Calculated properties

BN (F-43m), recoiling B atom, bonded to 4 N, 184-atom cell at 0 K, kicked about 3° off [-1-1-1], 68° from pointing at a bonded neighbour, on a line that passes 0.2 Å from the N atom 4.7 Å ahead, one trajectory after a recoil of 61.6 eV by HSE06 on r2SCAN geometries (remark: not checked against measurements) -> potential energy over the perfect crystal's (at the trajectory's highest frame) 44.54 eV
clean bixbyite In2O3(111) surface, surface In atom (bonded to 5 O, and to I of the adsorbate; 1.0 Å below the adsorbate-free surface's top heavy atom) beside reacted SiH2I2 (split into H2ISi (on O) and I (on In)), adsorption density 0.56 nm⁻² by PBEsol ΔSCF on r2SCAN+rVV10 geometries (remark: its lab check passed, but had no case like this; its calibration, in a metal, may not carry over; other products may be lower) -> core-level In 3d5/2 binding energy (from the vacuum level of the adsorbate-free surface, calibrated to one measured line) 449.47 eV